Simulation summary

PBEsol run on Cs₂LiBiBr₆ [Fm3̄m] finished: lattice constant a = 11.05 Å, mass density = 4.725 g/cm³, mean nearest-neighbor separation = 2.951 Å, distance from cesium to the closest atom in its first coordination shell = 3.909 Å, maximum first-shell Cs–neighbour separation r_max = 3.909 Å
HSE06 run on Ba₃HfTi₂O₉ [Amm2], uniaxial [001] strain of +2.4% finished: calculated Eg (direct) = 4.549 eV